Computed values

orthorhombic WAl$_2$ [Cmcm, No. 63] / r²SCAN (remark: metallic, and in good metals electrons carry most of the heat) / electronic thermal conductivity by Wiedemann Franz at 300 K 23 W/(m K) / bulk over shear modulus 1.51 / longitudinal sound speed 6.05 km/s / transverse sound speed 3.59 km/s / mean sound speed 3.97 km/s / Debye temperature 480 K / minimum lattice thermal conductivity 1.2 W/(m K)
Pd2HfF8 [C2/m] / r²SCAN / distance to the next valence band of its spin 0.01 eV
monoclinic K$_2$Na$_2$CeO$_4$ [C2/m, No. 12] / r²SCAN / electrons per atom (filled shells, K 3p) 6.0 / band centre from the valence band top (filled shells, K 3p) -12.45 eV / electrons per atom (filled shells, Ce 5d) 1.5 / band centre from the valence band top (filled shells, Ce 5d) -1.66 eV / electrons per atom (filled shells, Ce 4f) 0.9 / band centre from the valence band top (filled shells, Ce 4f) -0.52 eV
rhombohedral PtSnSi [R$\bar{3}$m, No. 166] / r²SCAN / field gradient Vzz (Sn) -0.25 ×10²¹ V/m² / field gradient's asymmetry (Sn) 0.00 / field gradient Vzz (Si) 0.26 ×10²¹ V/m² / field gradient's asymmetry (Si) 0.00
NaCoIO6 [P312] / r²SCAN / field gradient Vzz (Na) -0.63 ×10²¹ V/m² / field gradient's asymmetry (Na) 0.43 / quadrupole coupling size (Na) 1.59 MHz / highest NQR line (Na) 0.820 MHz / field gradient Vzz (Co) -14.9 ×10²¹ V/m² / field gradient's asymmetry (Co) 0.08
monoclinic RhBiP [P2$_1$/c, No. 14] / r²SCAN / reflectance (450 nm) 55 % / reflectance (550 nm) 54 % / reflectance (633 nm) 52 % / reflectance (650 nm) 51 %
orthorhombic K$_2$TlBi [Pbcm, No. 57] / r²SCAN+rVV10 / field gradient Vzz (Tl) 34.4 ×10²¹ V/m² / field gradient's asymmetry (Tl) 0.29 / field gradient Vzz (Bi) 30.3 ×10²¹ V/m² / field gradient's asymmetry (Bi) 0.31 / quadrupole coupling size (Bi) 309 MHz / highest NQR line (Bi) 51.1 MHz
rhombohedral Li$_3$Pt$_2$In$_3$ [R3m, No. 160] / r²SCAN / plasma frequency 6.43 eV / rms Fermi velocity 8.98 ×10⁵ m/s / resistivity times mean free path 12.0 ×10⁻¹⁶ Ω m² / lowest plasma frequency 5.88 eV / highest plasma frequency 6.69 eV / resistivity times mean free path along best axis 10.9 ×10⁻¹⁶ Ω m²
tetragonal BaIr$_2$Zn$_2$ [I4/mmm, No. 139] / r²SCAN / resistivity times mean free path along worst axis 67.4 ×10⁻¹⁶ Ω m²
Ni3Pt [Cmcm] / r²SCAN / sizes of spin moments (with spin-orbit coupling, Ni) 0.87 μB / sizes of spin moments (with spin-orbit coupling, Pt) 0.41 μB / net spin moment (with spin-orbit coupling) 2.81 μB per formula unit
rhombohedral Ba$_6$Pt$_2$S [R$\bar{3}$, No. 148] / HSE06 / computed band gap 0.0 eV
orthorhombic Y$_2$CuSb [Amm2, No. 38] / r²SCAN / states at the Fermi level 0.47 per eV per atom
rhombohedral K$_2$Pd$_3$Tl [R$\bar{3}$m, No. 166] / r²SCAN / permittivity at 633 nm (ε1) -0.53 / permittivity at 633 nm (ε2) 14
YRh2CuB [P4/mmm] / r²SCAN / volume 14 Å³ per atom
orthorhombic Ba$_4$AsOTe [Cmcm, No. 63] / HSE06 / computed band gap 0.0 eV
tetragonal Y$_3$Rh$_4$In [P4/mmm, No. 123] / r²SCAN / electrons per atom (filled shells, In 5p) 2.1 / band centre from the Fermi level (filled shells, In 5p) -3.18 eV